{"formula": "bare tungsten(110)", "case": "reaction Ru(EtCp)2 → C14H17Ru* + H* (by C-H scission; Ru(EtCp)2 = bis(ethylcyclopentadienyl)ruthenium), 1.13 nm² cell", "xc": "r²SCAN+rVV10", "remark": "this method missed its lab check on barriers; crowded by its periodic images", "transition-state energy relative to the separated reactants [eV]": -4.02}
{"formula": "amorphous Al2O3 film surface with an areal OH density of 7.2/nm²", "case": "reaction [C2H5O]* + Mo(PhEt)2 → [C2H5O]Mo(PhEt)* + PhEt (Mo(PhEt)2 = bis(ethylbenzene)molybdenum) at a full inhibitor layer of ethanol (bound by EtOH + OH* → C2H5O* + H2O; 5.4 per nm²), 1.11 nm² cell", "xc": "HSE06-D3(BJ)//r²SCAN+rVV10", "remark": "not checked against measurements; an unconfirmed saddle; one patch of a glass that a learned potential made; the slab has a lower form", "transition-state energy relative to the separated reactants [eV]": 2.27}
{"formula": "amorphous SiO2 with 4.1 OH per nm²", "case": "reaction Ru(tmm)(CO)3 → Ru(tmm)(CO)2* + CO (Ru(tmm)(CO)3 = tricarbonyl(trimethylenemethane)ruthenium) at a full inhibitor layer of CF3COOH (bound by CF3COOH + OH* → C2O2F3* + H2O; 3.4 per nm²), 1.45 nm² cell", "xc": "r²SCAN+rVV10", "remark": "not checked against measurements; an unconfirmed saddle; one patch of a glass that a learned potential made; the slab has a lower form", "transition-state energy relative to the separated reactants [eV]": 1.64, "activation barrier from the adsorbed state [eV]": 2.28, "inhibitor-induced shift in transition-state energy (inhibited minus uninhibited surface, each at its best site) [eV]": 0.61}
{"formula": "bare ruthenium(0001)", "case": "reaction Ru(EtCp)2 → C14H17Ru* + H* (by C-H scission; Ru(EtCp)2 = bis(ethylcyclopentadienyl)ruthenium) at a full inhibitor layer of pentanenitrile (bound by BuCN → C5H8N* + ½ H2; 2.5 per nm²), less one molecule per cell,, 1.57 nm² cell", "xc": "r²SCAN+rVV10", "remark": "not checked against measurements", "transition-state energy relative to the separated reactants [eV]": -0.06, "activation barrier from the adsorbed state [eV]": 0.86, "inhibitor-induced shift in transition-state energy (inhibited minus uninhibited surface, each at its best site) [eV]": 2.23, "reaction energy to the adsorbed products, relative to the separated reactants [eV]": -1.01}
{"formula": "amorphous Si3N4 surface with 4.3 NH2 nm⁻² and 4.3 NH nm⁻²", "case": "reaction N-H* + Ru(tmm)(CO)3 → N-Ru(CO)3(tmm·H)* (Ru(tmm)(CO)3 = tricarbonyl(trimethylenemethane)ruthenium) at a full inhibitor layer of benzotriazole (bound by benzotriazole + NH2* → C6H4N3* + NH3; 3.4 per nm²), less one molecule per cell,, 1.16 nm² cell", "xc": "HSE06-D3(BJ)//r²SCAN+rVV10", "remark": "not checked against measurements; from a constrained structure, not a true saddle; its edge-sharing tetrahedra may be unusually reactive; one patch of a glass that a learned potential made; the slab has a lower form; the true top may be higher", "transition-state energy relative to the separated reactants [eV]": 0.75, "activation barrier from the adsorbed state [eV]": 1.50, "inhibitor-induced shift in transition-state energy (inhibited minus uninhibited surface, each at its best site) [eV]": 0.40}
{"formula": "bare Mo(110)", "case": "reaction [C5H14NSi]* + InMe3 → Me* + [C5H14NSi]InMe2* (InMe3 = trimethylindium) at a full inhibitor layer of (dimethylamino)trimethylsilane (bound by SiMe3(NMe2) → SiC5H14N* + ½ H2; 2.0 per nm²), 1.54 nm² cell", "xc": "optB88-vdW//r²SCAN+rVV10", "remark": "not checked against measurements; from a constrained structure, not a true saddle", "transition-state energy relative to the separated reactants [eV]": 0.32, "activation barrier from the adsorbed state [eV]": 0.86}
{"formula": "amorphous HfO2 film surface with an areal OH density of 6.7/nm²", "case": "reaction [C5H7O2]* + Hf(NMe2)4 → NMe2* + [C5H7O2]Hf(NMe2)3* (Hf(NMe2)4 = tetrakis(dimethylamido)hafnium) at a full inhibitor layer of acetylacetone (enol) (bound by Hacac + OH* → C5H7O2* + H2O; 3.3 per nm²), 1.19 nm² cell", "xc": "optB88-vdW//r²SCAN+rVV10", "remark": "not checked against measurements; from a constrained structure, not a true saddle; one patch of a glass that a learned potential made", "transition-state energy relative to the separated reactants [eV]": 1.13, "activation barrier from the adsorbed state [eV]": 2.13}